First-principles data

r²SCAN+rVV10 run on Ir2WTe6 in #2 finished: volume = 25.1 Å³/atom
r2SCAN run on BaAu3GaS4 in #7 finished: volume = 25.4 Å³/atom
r²SCAN+rVV10 run on CoAl2Se4 in #121 finished: volume = 23.4 Å³/atom
r²SCAN+rVV10 run on Ba4As2Te in #122 finished: volume = 36.6 Å³/atom